[hybrid DFT (HSE06)] As DB with one Al, one Ga and one In back bond near the Al2O3/As-terminated In0.5Ga0.5As(001) interface, 1.1 Å into the In0.5Ga0.5As from interface 1, the upper As-terminated (001) face of In0.5Ga0.5As against Al2O3, total charge +1, reaction: As-H + H on an anion → bare As + H2 (remark: one path at one site in one model; the bonds that change differ from those named; not checked against measurements): energy of the initial configuration referenced to the lone neutral dangling bond, a free H2 molecule and a hole at the In0.5Ga0.5As VBM = -0.50 eV, transition state energy (E_TS) with respect to the isolated neutral DB, gaseous H2 and a hole at the In0.5Ga0.5As valence band edge = 0.54 eV, energy of the final configuration relative to an isolated uncharged dangling bond, H2 in vacuum and a hole at the valence-band maximum of In0.5Ga0.5As = -0.24 eV